DFT results

Formula & Space group & Case & Theory & Remark & Result \\
\hline
tetragonal Ga₂CuAgSe₄ & #82 & - & HSE06+SOC & - & thermopower S (undoped, a direction, 900 K) -528 uV/K; c-axis Seebeck coefficient αc (undoped, T = 900 K) -510 uV/K \\
triclinic V₃Sc₂O₈ & #2 & - & r²SCAN+U & - & phonon cutoff frequency 771 cm^-1; zone-center wavenumber νLO of the highest longitudinal mode 771 cm^-1; ⟨ωph⟩ 385 cm^-1; Debye temperature from the mean lattice vibrational frequency 739 K; width of the largest phonon bandgap 0 cm^-1; ZPVE 71.6 meV/atom \\
ZrTiSnO6 & P42nm & - & r2SCAN meta-GGA & signs depend on the cell's orientation & piezoelectric modulus e15 -0.20 C/m2; piezoelectric modulus e31 -0.56 C/m2; piezoelectric modulus e33 -0.25 C/m2 \\
trigonal Cd₂CaSb₂ & #164 & mobile electrons & r²SCAN+SOC & The undoped crystal's own electrons and holes change the coefficient by 10 μV/K or more up to 10¹⁸ per cm³ at 600 K and up to 10¹⁹ at 900 K, and the second set's often at heavier doping and lower temperature too. Those values hang on the gap, and on giving electrons and holes the same relaxation time. r2SCAN usually makes a gap too narrow. HSE06 gives these bands a gap of 0.56 eV & S (600 K, doping 1e+18 cm⁻³) -394 uV/K; S (600 K, doping 1e+19 cm⁻³) -337 uV/K; S (600 K, doping 1e+20 cm⁻³) -177 uV/K; S (600 K, doping 1e+21 cm⁻³) -58 uV/K \\
monoclinic KMoO₆I & #14 & K 2p3/2 core electrons & HSE06 hybrid DFT & - & EB measured from E_VBM 288.89 eV \\
triclinic RbVO₈I₂ & #2 & hole transport & HSE06+SOC & The holes are so heavy that they may hop rather than move in bands, which the calculation assumes & S (300 K, doping 1e+18 cm⁻³) 742 uV/K; S (300 K, doping 1e+19 cm⁻³) 543 uV/K; S (300 K, doping 1e+20 cm⁻³) 344 uV/K; S (300 K, doping 1e+21 cm⁻³) 134 uV/K \\
BiGaCr2S6 & P21/m & at 600 K & r2SCAN meta-GGA & - & v_median of heat carriers along the axis of smallest κ 1.8 km s⁻¹; median τ of heat-carrying phonons along the direction of lowest κ 27 ps \\
monoclinic CoSr₂O₃Cl & #11 & - & r²SCAN+U and HSE06 & - & highest longitudinal-optic (LO) polar mode frequency 666 cm^-1 \\